Simulation summary

one Pd atom on free-standing pristine monolayer 1H-MoS2, at 6% biaxial tension by r²SCAN+rVV10 (remark: this method missed its lab check) -> binding energy (at its deepest site, against the free atom, positive if bound) 3.00 eV, energy relative to the free atom (at the transition state for passing through) -0.78 eV, energy relative to bulk Pd (at its deepest site) 1.44 eV, energy relative to bulk Pd (at the transition state for passing through) 3.66 eV
copper (Cu) (space group No. 225), pair of substitutional ruthenium (replacing copper) and interstitial carbon atoms, 1.84 Å pair in a 108-site cell, 4 host atoms common to both first shells, C–Cu coordination number 5 by PBEsol on rescaled r²SCAN geometries (remark: not checked against measurements) -> binding energy (positive if they attract) 1.007 eV
aluminum (Al) (space group No. 225), pair of substitutional ruthenium (replacing aluminum) and interstitial oxygen atoms, 3.37 Å pair in a 108-site cell, 2 host atoms common to both first shells, O–Al coordination number 4 by PBEsol on rescaled r²SCAN geometries (remark: not checked against measurements; takes r2SCAN's k-mesh correction, which is too large for this functional; may not be converged with the k-mesh) -> binding energy (positive if they attract) 0.074 eV
one W atom on free-standing pristine monolayer 1H-MoS2, at 4% biaxial tension by r²SCAN+rVV10 (remark: this method missed its lab check) -> binding energy (at its deepest site, against the free atom, positive if bound) 4.95 eV, energy relative to the free atom (at the transition state for passing through) -3.06 eV, energy relative to bulk W (at its deepest site) 3.40 eV, energy relative to bulk W (at the transition state for passing through) 5.30 eV
one Sb atom on a free-standing 1H-MoS2 sheet with an O impurity on one S site of the upper surface by rev-vdW-DF2 on r²SCAN+rVV10 geometries (remark: the same calculation in r2SCAN+rVV10 missed its lab check) -> binding energy (at its deepest site, against the free atom, positive if bound) 0.46 eV, energy relative to the free atom (at the transition state for passing through) 5.53 eV, energy relative to an adatom on the pristine sheet (at its deepest site) 0.03 eV, energy relative to an adatom on the pristine sheet (at the transition state for passing through) 6.03 eV
one Sb atom on free-standing graphene with a divacancy whose 4 rim atoms each carry one H by RPBE on r²SCAN+rVV10 geometries (remark: the same calculation in r2SCAN+rVV10 missed its lab check) -> binding energy (at its deepest site, against the free atom, positive if bound) -0.19 eV, energy relative to the free atom (at the transition state for passing through) 2.95 eV, energy relative to an adatom on the pristine sheet (at its deepest site) 0.11 eV, energy relative to an adatom on the pristine sheet (at the transition state for passing through) 2.87 eV
iridium (Ir) (space group No. 225), Al-O complex (substitutional Al and off-center substitutional O on two Ir sites), 108-site supercell, pair separation 2.89 Å, lattice-site separation 2.72 Å, 1 common host neighbor, O coordinated by 3 Ir by r2SCAN (remark: this method missed its lab check on indium's pairs in Cu and Ag; may include binding to the vacancy beside O) -> binding energy (positive if they attract) 0.071 eV
Zr adatom on freestanding O-doped divacancy graphene with 4 O atoms substituted at the vacancy edge by HSE06+rVV10 on r²SCAN+rVV10 geometries (remark: the same calculation in r2SCAN+rVV10 missed its lab check; a lower state that displaces an atom of the sheet isn't counted) -> binding energy (at its deepest site, against the free atom, positive if bound) 5.47 eV, energy relative to an adatom on the pristine sheet (at its deepest site) -3.46 eV
Ir adatom on free-standing single-layer 1H-MoS2 with a 21.8° tilt boundary of 5- and 7-fold rings containing Mo-Mo bonds by RPBE on r²SCAN+rVV10 geometries (remark: the same calculation in r2SCAN+rVV10 missed its lab check) -> binding energy (at its deepest site, against the free atom, positive if bound) 5.20 eV, energy relative to the free atom (at the transition state for passing through) -4.04 eV, energy relative to an adatom on the pristine sheet (at its deepest site) -2.76 eV, energy relative to an adatom on the pristine sheet (at the transition state for passing through) -1.60 eV
Rh on free-standing 1L h-BN with a V_B under +4% biaxial strain (tensile) by RPBE on r²SCAN+rVV10 geometries (remark: the same calculation in r2SCAN+rVV10 missed its lab check) -> binding energy (at its deepest site, against the free atom, positive if bound) 7.92 eV, energy relative to the free atom (at the transition state for passing through) -6.25 eV, energy relative to an adatom on the pristine sheet (at its deepest site) -7.03 eV, energy relative to an adatom on the pristine sheet (at the transition state for passing through) -5.36 eV
molybdenum (Mo) (space group No. 229), pair of substitutional aluminum (replacing molybdenum) and interstitial nitrogen atoms, 3.53 Å pair in a 108-site cell, 2 host atoms common to both first shells, N–Mo coordination number 6 by PBEsol on rescaled r²SCAN geometries (remark: not checked against measurements; the interaction reaches far, so further shells and periodic images may matter) -> binding energy (positive if they attract) 0.160 eV